Calculated properties

Crystal	Symmetry	Theory	Result
Ti4OTe9I4	C2/c, no. 15	r2SCAN+rVV10	nearest neighbours (Ti–O) 2.05 Å; nearest neighbours (Te–Te) 2.72 Å; nearest neighbours (Ti–I) 2.73 Å; nearest neighbours (Ti–Te) 2.77 Å
Zn3Al12Ge	P4/mmm, no. 123	DFT-r2SCAN	nearest neighbours (Zn–Al) 2.78 Å; nearest neighbours (Al–Al) 2.80 Å; nearest neighbours (Al–Ge) 2.83 Å